First-principles data

## Rb2NiO3 [Cmcm]
r2SCAN+rVV10 results
crystal density: 4.04 g/cm3
cohesive energy per atom: 3.71 eV/atom

## Ge1 Mn2 Ni2 Te1 [P-4m2]
DFT-r2SCAN results
crystal density: 7.40 g/cm3
energy relative to competing phases: 112 meV per atom
cohesive energy per atom: 3.94 eV/atom
density of states at the Fermi energy: 0.29 per eV per atom